First-principles data

According to PBEsol ΔSCF on HSE06 geometries, an added F atom (bonded to 1 Al at 1.91 Å; 1.4 Å into the Al0.25Ga0.75N from the interface at the Ga face (0001) of Al0.25Ga0.75N) at an N vacancy with added F (charge +2; 1.4 Å into the Al0.25Ga0.75N from the interface at the Ga face (0001) of Al0.25Ga0.75N) in a stack of Al2O3 on Al0.25Ga0.75N(0001) (remark: atoms' shifts narrowly missed their lab check; one small model of the interface; the glass has partly ordered) has a F 1s BE referenced to the Al0.25Ga0.75N VBM (calibrated to a single experimental peak) of 686.04 eV.
According to binary-encounter-Bethe (BEB) theory on Hartree-Fock orbitals with an ωB97M-V threshold, gaseous ZnMe(hmds) (name: (bis(trimethylsilyl)amido)(methyl)zinc) (remark: this method missed its lab check) has a maximum of the total ionization cross section σ_ion(E) for electron collisions of 30.9 Å².
At the DD-PBE0 on HSE06 geometries level, substitutional Au paired with substitutional In in Si (charge 0, spin 1, about C3v symmetry, nucleus: Au with 3 Si at 2.40 to 2.41 Å and 1 In at 2.75 Å, part of the defect and with the most spin) (remark: the ground state is unsure) shows a spin-up minus spin-down electron count in the atom's Voronoi cell of 0.281 electrons.
At the DD-PBE0 on HSE06 geometries level, a Fe-on-Ga substitution paired with a Ge-on-Ga substitution in β-Ga2O3 in C2/m (charge 0, spin 2, on the Ga site with 4 O at a mean 1.84 Å and the Ga site with 6 O at a mean 2.00 Å, about C1 symmetry, nucleus: O with 3 Ga at 1.84 to 2.02 Å and 1 Fe at 2.19 Å, 2.19 Å from the atom with the most spin) shows a ¹⁷O hyperfine coupling (Axx + Ayy + Azz)/3 of -9.82 MHz, a ¹⁷O dipolar hyperfine coupling T (A∥ = a_iso + 2T) of -1.88 MHz and a spin-up minus spin-down electron count in the atom's Voronoi cell of 0.034 electrons.